Simulation summary

Q: What does HSE06 on r²SCAN geometries give for heavily bismuth-doped 3C-SiC (F-43m) with 1.56% carbon-site substitution (7.6×10²⁰ cm⁻³) (without spin-orbit coupling, periodic arrangement of neutral dopant atoms, undoped bulk r2SCAN cell dimensions) (remark: not checked against measurements)?
A: The E_F relative to the CB edge (undoped host, equal number of excess electrons, jellium countercharge) is 0.436 eV.

Task: estimate the HSE06 on r²SCAN geometries result for GaAs (F-43m) with S on 3.7% of the As sites (8.1×10²⁰ cm⁻³) (periodic array of neutral dopants, at the undoped r2SCAN lattice, no spin-orbit coupling) (remark: not checked against measurements; the Fermi level is uncertain; the sampled k-points may miss some valleys).
Answer: Fermi level position above the CBM 0.951 eV

Q: What does TASK on r²SCAN geometries give for InGaZnO4:Al (R3m) at a doping concentration of 7.7×10²⁰ cm⁻³ (6.25% of Zn replaced) (crystalline, separate Ga and Zn layers, periodic dopants (q = 0), undoped r2SCAN cell, w/o SOC) (remark: not checked against measurements)?
A: The Fermi level position above the CBM is 0.916 eV.

Task: estimate the TASK on r²SCAN geometries result for Y-doped ZnO (P63mc, 2.78% of Zn sites substituted, 1.2×10²¹ cm⁻³) (without spin-orbit coupling, periodic arrangement of neutral dopant atoms, undoped bulk r2SCAN cell dimensions) (remark: not checked against measurements).
Answer: E_F − E_C (rigid-band approximation, undoped host at the same electron concentration) 1.139 eV and electronic density of states at E_F from the undoped band structure, rigidly filled with the same number of conduction electrons 2e+21 per eV per cm³

Q: What does TASK on r²SCAN geometries give for crystalline germanium (Fd-3m) with 6.8×10²⁰ cm⁻³ of antimony impurities occupying 1.56% of the lattice sites (non-SOC calculation, ordered array of neutral impurities, host at its undoped r2SCAN lattice constants, conduction band edge defined at L) (remark: not checked against measurements)?
A: The E_F − E_C (rigid-band approximation, undoped host at the same electron concentration) is 0.418 eV and the electronic density of states at E_F from the undoped band structure, rigidly filled with the same number of conduction electrons is 3e+21 per eV per cm³.

Task: estimate the HSE06 on r²SCAN geometries result for GaAs:Sn (F-43m, N_Sn = 8.1×10²⁰ cm⁻³, 3.7% of Ga sites) (without spin-orbit coupling, periodic arrangement of neutral dopant atoms, undoped bulk r2SCAN cell dimensions) (remark: not checked against measurements; the sampled k-points may miss some valleys).
Answer: E_F relative to the CB edge (undoped host, equal number of excess electrons, jellium countercharge) 0.777 eV

Q: What does LAK on r²SCAN geometries give for Si-substituted InP (F-43m, In-site dopant fraction 6.25%, dopant concentration 1.2×10²¹ cm⁻³) (ordered doping with neutral centers, lattice parameters constrained to undoped r2SCAN+rVV10 values, excluding spin-orbit coupling) (remark: not checked against measurements; the sampled k-points may miss some valleys)?
A: The E_F relative to the CB edge (undoped host, equal number of excess electrons, jellium countercharge) is 0.907 eV.

Q: What does r²SCAN on r²SCAN+rVV10 geometries give for chlorine-doped 2H-WS2 (P63/mmc) at a doping level of 7.7×10²⁰ atoms/cm³ (2.08% S-site substitution) (non-SOC calculation, bulk layered phase, ordered array of charge-neutral dopants, undoped lattice constants from r2SCAN+rVV10) (remark: not checked against measurements)?
A: The E_F − E_C (rigid-band approximation, undoped host at the same electron concentration) is 0.159 eV and the electronic density of states at E_F from the undoped band structure, rigidly filled with the same number of conduction electrons is 8e+21 per eV per cm³.

Task: estimate the HSE06 on r²SCAN geometries result for crystalline silicon (Fd-3m) with 7.7×10²⁰ cm⁻³ of antimony impurities occupying 1.56% of the lattice sites (without spin-orbit coupling, periodic arrangement of neutral dopant atoms, undoped bulk r2SCAN cell dimensions) (remark: not checked against measurements).
Answer: E_F relative to the CB edge (undoped host, equal number of excess electrons, jellium countercharge) 0.245 eV

Task: estimate the DFT (r2SCAN) result for Sb-doped 4H-SiC (P6₃mc, 1.0×10²¹ cm⁻³, 2.08% of C sites substituted) (uncharged dopants in a regular array, each on a hexagonal site next to 4 silicon atoms, r2SCAN lattice as before doping, 3m symmetry at the dopant, SOC ignored) (remark: not checked against measurements; another form is close in energy, and other methods may prefer it).
Answer: E_F − E_C (rigid-band approximation, undoped host at the same electron concentration) 0.331 eV and electronic density of states at E_F from the undoped band structure, rigidly filled with the same number of conduction electrons 6.6e+21 per eV per cm³

Task: estimate the HSE06 on r²SCAN geometries result for crystalline germanium (Fd-3m) with 6.8×10²⁰ cm⁻³ of arsenic impurities occupying 1.56% of the lattice sites (non-SOC calculation, ordered array of neutral impurities, host at its undoped r2SCAN lattice constants, conduction band edge defined at L) (remark: not checked against measurements; the sampled k-points may miss some valleys).
Answer: E_F relative to the CB edge (undoped host, equal number of excess electrons, jellium countercharge) 0.406 eV

Q: What does TASK on r²SCAN geometries give for cubic SiC (3C, F-43m) with 6.25% of the silicon atoms replaced by tellurium (3.0×10²¹ cm⁻³) (without spin-orbit coupling, periodic arrangement of neutral dopant atoms, undoped bulk r2SCAN cell dimensions) (remark: not checked against measurements; the Fermi level is uncertain)?
A: The Fermi level position above the CBM is 1.427 eV.